We ran DD-PBE0 on HSE06 geometries on Ir_Si in α-quartz SiO₂ (charge -3, spin 1, about C1 symmetry, nucleus: Ir with 4 O at 1.91 to 2.18 Å and 1 Si at 2.23 Å, part of the defect and with the most spin) (remark: transition-metal guests' couplings missed their lab check; the ground state is unsure; the orbital term is left out, and may be large; the isotropic part lacks core polarization) and found that its axial ¹⁹³Ir hyperfine coupling b (A∥ = a + 2b) is -14.2 MHz.